Within r²SCAN+rVV10, a Mo adatom on bare InAs(110) (remark: this method missed its lab check on barriers; the adatom is metastable, as it's lower once it enters or rearranges the surface; it may sink or react before it hops; it lies within the top layers, so is no ordinary adatom; functionals disagree on its spin) is found to have an adatom migration barrier for hopping in the most favorable direction of 0.735 eV.
Within r²SCAN+rVV10 on rescaled r²SCAN geometries, I trapped at a vacancy of Rh in RhSi (space group No. 62) (remark: not checked against measurements; the lowest interstitial has a host atom off its site, which may take a high barrier to reach; the small cell strains the interstitial, raising its energy) is found to have a log₁₀ c_v for 50% I trapping at 100 °C (c_v in vacancies per host atom) of -38.4, a log₁₀ c_v for 50% I trapping at 400 °C (c_v in vacancies per host atom) of -21.4 and a log₁₀ c_v for 50% I trapping at 800 °C (c_v in vacancies per host atom) of -13.4.
Within ωB97M-V/SMD//B3LYP-D4, the breaking of the Si-Si bond by HF2⁻ in aqueous solution (silicon below its native oxide modeled as the cluster Si(OSiH3)(SiH3)2-SiH3) (3 further explicit waters, etchant at 1 mol/L, associative path) (remark: this method missed its lab check; the change with temperature is unreliable) is found to have a Gibbs energy of activation at 80 °C taken as the largest increase from the reactants or any preceding minimum of 84.2 kJ mol⁻¹ and a base-10 logarithm of the per-bond Eyring rate in s⁻¹ at 80 °C and an etchant concentration of 1 mol L⁻¹ of 0.4.
An O atom (neighbours Ga at 1.79 Å (which has 4 O), Ga at 1.84 Å (4 O), Ga at 1.93 Å (5 O); 2.23 Å from the defect) at an O vacancy (charge +2; the missing O was bonded to 3 Ga; nearest metals Ga at 2.4 Å, Ga at 2.7 Å, Ga at 2.9 Å, Ga at 3.3 Å and Ga at 3.5 Å) in amorphous In-Ga-Zn oxide (In:Ga:Zn = 1:4:1) was studied in r²SCAN with a full core hole (remark: such values missed their lab check; a learned potential made the glass), where its ΔE_onset (O K-edge XAS, relative to the same atom without the defect) equals 0.41 eV and its shift in the center of gravity of the O K-edge absorption relative to the same atom without the defect equals 0.15 eV.
Interstitial H (charge +1; 5.2 Å into the GaN from the interface at the N face (000-1) of GaN; nearest its centre are H at 0.0 Å, N at 1.0 Å and Ga at 1.9 Å) in a stack of Si3N4/GaN stack with interfaces on the polar GaN faces was studied in PBEsol on HSE06 geometries (remark: atoms' shifts narrowly missed their lab check; one small model of the interface), where its initial-state N 1s binding energy shift due to the defect, for a single atom 1.0 Å from the defect centre equals 0.79 eV, its initial-state Ga 2p binding energy shift due to the defect, for a single atom 1.9 Å from the defect centre equals 1.34 eV, its initial-state Ga 2p binding energy shift due to the defect, for a single atom 2.2 Å from the defect centre equals 0.41 eV, its initial-state N 1s binding energy shift due to the defect, for a single atom 2.4 Å from the defect centre equals 0.76 eV, its mean initial-state Ga 2p core-level shift (CLS) in binding energy due to the defect for 2 atoms at 2.5 Å from its centre equals 0.41 eV and its defect-induced initial-state N 1s binding-energy shift for one atom 2.9 Å from the defect center (lower-valued of 2 site types at that distance) equals 0.37 eV.
Within HISS, a Si dangling bond (backed by three Si, a centre of the Pb family) with P in place of the Si near the interface of SiO2 on Si0.75Ge0.25(110) strained to Si (1.0 Å into the Si0.75Ge0.25 from interface 1) (remark: one site in one model; not checked against measurements) is found to have a passivation reaction energy (negative if exothermic) exchanging atoms with black P and Si (Fermi level at mid-gap of Si0.75Ge0.25) of -1.59 eV.
Ru (space group No. 225) (in compression along [111], other stresses relaxed) was studied in r2SCAN meta-GGA (remark: past the first instability in r2SCAN), where its volumetric strain (expansion positive) under 6% compressive strain equals -3.3 %, its volumetric strain (expansion positive) under 8% compressive strain equals -4.1 %, its volumetric strain (expansion positive) under 10% compressive strain equals -4.6 %, its volumetric strain (expansion positive) under 12% compressive strain equals -4.8 %, its volumetric strain (expansion positive) under 14% compressive strain equals -4.2 % and its volumetric strain (expansion positive) under 15% compressive strain equals -3.6 %.
Within r²SCAN ΔSCF on r²SCAN+rVV10 geometries, a C atom (in a molecule with no bond to the surface; bonded to 3 H and C; one of 2 alike) of intact adsorbed Ru(EtCp)2 on bare MgO(100) (coverage 0.71 per nm²) (remark: not checked against measurements) is found to have a core-level C 1s binding-energy shift (relative to C bonded to 3 H and C in gaseous Ru(EtCp)2) of -0.77 eV, an initial-state part of the C 1s shift (relative to C bonded to 3 H and C in gaseous Ru(EtCp)2) of 0.16 eV and a final-state (screening) part of the C 1s shift (relative to C bonded to 3 H and C in gaseous Ru(EtCp)2) of -0.93 eV.
Within r²SCAN+rVV10//rev-vdW-DF2, the reaction AlH2(hfac)* → AlH(hfac)* + H* on Al/Cu-terminated η2-CuAl(001) (axes b < c < a) (hfac: hexafluoroacetylacetonate) (remark: this method puts whole depositions too far uphill) is found to have a reaction energy at infinite separation of the adsorbed species of 0.11 eV.
IrCl(CO)3 on Ir(111) with 5.8 preadsorbed NH per nm² (1.03 nm² cell) was studied in r²SCAN+rVV10//rev-vdW-DF2 (remark: the same calculation in rev-vdW-DF2 missed its lab check on clean surfaces; a bond is so stretched that an adsorbate may be little more than its pieces; the layer rearranges into a higher form than its reference, and a lower one may exist; it may split as it lands), where its adsorption energy difference from the bare surface (positive if weaker) equals 0.57 eV.
Within DD-PBE0 on HSE06 geometries, substitutional scandium on the hafnium site neighboring substitutional titanium on the hafnium site in monoclinic HfO2 (space group No. 14) (charge 0, spin 1/2, about C1 symmetry, nucleus: Ti with 7 O at 1.82 to 2.36 Å, part of the defect, 4.23 Å from the atom with the most spin) (remark: a lower, rearranged state exists) is found to have a Voronoi atomic spin population ρ of -0.001 electrons.
Within RPBE on r²SCAN+rVV10 geometries, single Re atom on suspended single-layer GaS with one V_S in the top face (remark: the same calculation in r2SCAN+rVV10 missed its lab check; the top is a crossing of two electronic states; the highest hop lies on one face, not in the crossing) is found to have an E_TS − E_free atom for penetration through the sheet of 0.23 eV and an energy change from an adatom on the pristine sheet to the transition state for crossing the sheet of -0.02 eV.
A Zn atom (bonded to 4 O; 3.40 Å from the defect) at an O vacancy with one H 2.2 Å away (charge -1; as H on metal; the missing O was bonded to 1 In, 1 Ga and 2 Zn; the metals nearest to the vacant site are Zn at 1.4 Å, Ga at 1.5 Å, Zn at 2.0 Å, In at 2.4 Å and Zn at 3.4 Å) in amorphous mixed oxide of indium, gallium and zinc in the atomic proportions 4:2:3 was studied in HSE06 on r²SCAN geometries (remark: such values missed their lab check; a learned potential made the glass; it may ionize in a larger cell; metals trap two of the electrons, and in HSE06 such forms are almost never as stable as charge +1), where its C_Q(⁶⁷Zn) equals 8.2 MHz.
Li on Al's site next to Ti on Al's site in wurtzite AlN (space group P63mc) (charge 0, spin 1/2, about Cs symmetry, nucleus: Al with 4 N at 1.87 to 1.91 Å, 1.89 Å from the atom with the most spin, mean of 2 alike) was studied in PBEsol on HSE06 geometries, where its ²⁷Al nuclear quadrupole coupling constant (NQCC) equals 5.11 MHz and its Voronoi atomic spin population ρ equals -0.001 electrons.
The reaction 1/2 H2(g) → H(surface) on 4H-SiC(000-1) surface with every top C atom bearing one H, once 4.1 H/nm² have been adsorbed (0.98 nm² cell) was studied in RPBE//r²SCAN+rVV10 (remark: r2SCAN+rVV10 missed its lab check on metals; a rebuilt layer, which a real surface needn't reach; on the hexagonally stacked one of this polytype's two terraces), where its mean reaction energy between zero coverage and this coverage equals 0.42 eV and its mean reaction energy between 2.0 nm⁻² and this coverage equals 0.44 eV.
Within PBEsol ΔSCF on r²SCAN+rVV10 geometries, a Si atom (in SiH3; bonded to 3 H, and to S of the surface) of the adsorbed product of the step S-H* + SiH3(NiPr2) → S-SiH3* + HNiPr2 on Ge(100)-(2×1) with one SH and one H coadsorbed on each dimer in a non-alternating arrangement along the row (coverage 0.78 per nm²) (remark: not checked against measurements; the product may have lower forms) is found to have a ΔBE(Si 2p3/2) vs. Si bonded to 3 H and N in SiH3(NiPr2)(g) of -0.78 eV.